crystal	symmetry	system	method	remark	result
Pu2C3-type lanthanum sesquicarbide	-	relaxed using the r2SCAN functional	HSE06	-	ballistic conductance per area (across the (001) plane) 0.122 ×10¹⁵ S/m²; ballistic conductance per area (across the (110) plane) 0.121 ×10¹⁵ S/m²; ballistic conductance per area (across the (111) plane) 0.123 ×10¹⁵ S/m²
hexagonal lithium monoboride	P63/mmc, no. 194	-	r2SCAN + SOC	not checked against measurements; the lattice has imaginary phonons at 295 K in one or more functionals	ballistic conductance per area (across the (0001) plane) 0.759 ×10¹⁵ S/m²; ballistic conductance per area (across the (10-10) plane) 0.205 ×10¹⁵ S/m²; ballistic conductance per area (across the (11-20) plane) 0.209 ×10¹⁵ S/m²; ballistic conductance per area (across the (10-11) plane) 0.573 ×10¹⁵ S/m²; ballistic conductance per area (mean over all planes) 0.427 ×10¹⁵ S/m²